DFT results

[PET-OMat-S (machine-learned potential)] orthorhombic AuCu5 (space group Pmmn): volume = 12.9 Å³ per atom
[MACE-MPA-0 (machine-learned potential)] rhombohedral WMoSi3C5 (space group R3m): enthalpy of formation = 0.09 eV atom⁻¹
[MACE-MPA-0 (machine-learned potential)] orthorhombic FeCo4Ga3 (space group Pmmm): volume = 11.9 Å³ per atom
[r2SCAN] SrYAgSe3 (space group Cmcm), +1.5% biaxial strain in the (100) plane: distance from yttrium to the furthest atom in its first coordination sphere = 2.991 Å, perpendicular strain ε⊥ along the (100) normal = -0.797 %
[HSE06] rhombohedral KBiF6 (space group R-3) (remark: without LO-TO splitting): highest Γ-point phonon frequency = 577 cm⁻¹
[r2SCAN] LuCuSb2 (space group P4/nmm): volume = 22.0 Å³ per atom
[rev-vdW-DF2] Al2Se5 (space group C2/m): electron effective mass = 0.25 m_0
[HSE06] Ni8Li3ZnGe4 (space group I4/mmm): computed band-gap energy = 0.00 eV
[PBEsol] tetragonal AgCu2AsSe4 (space group I-42m): volume = 22.2 Å³ per atom
[SCAN] beta-B2O3 (space group Cmc21): ΔE (vs. P3121 phase) = -1.41 meV per atom
[PET-MAD-S 1.6+D3(BJ) (machine-learned potential)] K2Na2PoSe (space group P4/nmm): enthalpy of formation = -1.22 eV atom⁻¹
[PBEsol] CdZn3S3Se (space group Cm): static dielectric constant = 9.5
[r2SCAN] tetragonal Co2NiAl3 (space group P4/mmm): volume = 11.5 Å³ per atom
[MACE-MPA-0 (machine-learned potential)] tetragonal AgCu2PTe4 (space group I-42m): volume = 27.7 Å³ per atom
[PBEsol+DMFT] L10 NbIr: largest persistent d-electron local moment in the paramagnet = 0.076 μ_B, max. instantaneous d moment = 1.715 μ_B, quasiparticle mass enhancement factor m*/mb = 1.073
[HSE06] orthorhombic ordered Mg0.25Cd0.75S0.75Se0.25 (space group Pmmm): computed band-gap energy = 0.85 eV
[LDA] trigonal MgHgCdSe3 (space group P3m1) (remark: doubtful: it includes the strain energy of another functional's geometry): enthalpy of formation = -0.64 eV atom⁻¹
[PBEsol] tetragonal ordered Hf0.5Zr0.5O2 (space group P-4m2), biaxial ε∥ = -1.2%, (001) plane: static dielectric constant = 41.2 [experiment: Hf0.5Zr0.5O2 (alloy, mixed orthorhombic/tetragonal): static permittivity 61 (298 K, 10 nm ALD film, oxygen-deficient (0.1 s ozone dose), 1 kHz, zero bias, small-signal capacitance)]
[r²SCAN+D3(BJ)] Nb2Se (space group P4/nmm): unit cell dimension a = 3.382 Å, lattice constant c = 9.841 Å, ρ = 7.813 g/cm3, average nearest-neighbor distance ⟨dNN⟩ = 2.710 Å, minimum first-shell coordination distance d_min of Nb = 2.656 Å, distance from niobium to the furthest atom in its first coordination sphere = 3.382 Å
[rev-vdW-DF2] InGa3Tl4Se8 (space group P3m1), +1% biaxial strain in the (0001) plane: volume = 28.9 Å³ per atom
[PET-MAD-S 1.6 (machine-learned potential)] monoclinic PtPd3P (space group C2/m), biaxial ε∥ = -1%, (001) plane: volume = 15.0 Å³ per atom
[MACE-MPA-0 (machine-learned potential)] trigonal BaCuTeO6 (space group P-31m): Voigt–Reuss–Hill shear modulus = 13.63 GPa, isotropic Young's modulus in the Voigt–Reuss–Hill (VRH) scheme = 37.45 GPa, highest Gamma-point phonon wavenumber of the calculated cell = 616.4 cm⁻¹, relative energy E_rel (reference: P312 ordering) = 198.4 meV per atom, Poisson's ratio νH in the Hill approximation = 0.374, polycrystalline P-wave velocity = 3.733 km/s
[r2SCAN] tetragonal Nb3W4Mo (space group I4/mmm), 50% unlike-species pairs, I4/mmm ordering: ρ = 13.92 g/cm3, average nearest-neighbor distance ⟨dNN⟩ = 2.773 Å, unit cell dimension a = 4.536 Å, lattice constant c = 25.74 Å
[PBEsol] TaTcIrAl (space group P4/nmm) (remark: doubtful): mean density of states in a window of roughly ±0.4 eV centred on EF = 0.264 states/eV per atom
[r²SCAN+D3(BJ)] monoclinic TiMo3Se5Te3 (space group Cm), biaxial ε∥ = +2.25%, (100) plane: distance from molybdenum to the furthest atom in its first coordination sphere = 2.782 Å, perpendicular strain ε⊥ along the (100) normal = -1.511 %
[r²SCAN+D3(BJ)] triclinic C10H34N4Na2O22P4 (space group P-1): enthalpy of formation = -1.00 eV atom⁻¹
[SevenNet-l3i5 (machine-learned potential)] Al2Te3 (space group I41md): enthalpy of formation = -0.45 eV atom⁻¹ [experiment: Al2Te3 (phase not stated): formation enthalpy -78 kcal/mol (298 K, combustion microbomb calorimetry)]
[PBE0] tetragonal Ag2InAsSe4 (space group I-4): computed band-gap energy = 2.02 eV
[r2SCAN] tetragonal Zr4N2O5 (space group I4cm), biaxial ε∥ = -1%, (110) plane: unit cell dimension a = 10.20 Å, lattice constant c = 9.988 Å, ρ = 6.043 g/cm3, average nearest-neighbor distance ⟨dNN⟩ = 2.150 Å, minimum first-shell coordination distance d_min of O = 2.133 Å, distance from oxygen to the furthest atom in its first coordination sphere = 2.312 Å
[r2SCAN] rhombohedral Cd2Hg5S7 (space group R3m): volume = 26.0 Å³ per atom
[PBEsol] trigonal Cd2ZnSb2 (space group P3m1), lattice fixed to that of Mg2ZnSb2: average nearest-neighbor distance ⟨dNN⟩ = 2.844 Å, mean first-shell distance at the Cd site = 2.948 Å
[PBEsol+SOC] VNbO4 (space group P-4m2): mean density of states in a window of roughly ±0.2 eV centred on EF = 0.292 states/eV per atom, largest atomic spin magnetic moment = 1.737 μ_B, largest absolute orbital contribution to an atom's magnetic moment = 0.034 μ_B